Calculated properties

LiAlO2 [P41212], (100) surface
functional: r2SCAN
IP: 5.71 eV

K2Si2O5 [C2/c], (10-1) surface
functional: r2SCAN
IP: 3.37 eV

kesterite Ag2ZnGeS4 [No. 82]
functional: HSE06
calculated Eg: 2.17 eV
measured: Ag2ZnGeS4 (tetragonal, I-42m): band gap 2.5 eV

Ce2BiN [P4/nmm], (001) surface
functional: r2SCAN+rVV10
E_vac − EF: 3.02 eV

La2ZrO5(210) slab [No. 62]
functional: r2SCAN
surface energy: 0.81 J/m^2

Pr3Ru2Ge2 [Pbcm], (001) surface
functional: RPA, on RPBE's structures
RPA adsorption energy of H: -1.08 eV

Ti3AsN [No. 63]
functional: r2SCAN
net spin moment: 0.00 μB per atom

MgTi3N4(100) slab [No. 139]
functional: RPBE
DFT (RPBE) adsorption energy for C*: 3.81 eV

FeSc17Ir6O36 [No. 1]
functional: r2SCAN
G: 64 GPa
Young modulus: 173 GPa

In2TeS4 [No. 87]
functional: G0W0 with spin-orbit coupling
calculated Eg: 2.66 eV

Ni5Al3(001) slab [No. 65], NSP calculation
functional: r2SCAN
surface energy: 2.31 J/m^2

CrSeCl [No. 59]
functional: r2SCAN+rVV10
G: 26 GPa
Young modulus: 63 GPa

ordered LiBr0.5Cl0.5(110) slab [No. 123]
functional: r2SCAN
IP: 7.17 eV

MnFeSi [No. 62]
functional: r2SCAN
mean atomic volume: 12.2 Å3/atom

LiMgPt2Al2 [No. 164]
functional: r2SCAN
theoretical density: 9.07 g/cm3
decomposition energy ΔEd (compound minus competing phases): -17 meV per atom
atomization energy per atom: 4.57 eV per atom
total density of states (TDOS) at EF: 0.17 per eV per atom

Li2Gd2Sb2Se9(100) slab [No. 55]
functional: r2SCAN
r2SCAN molecular adsorption energy of H2: -0.14 eV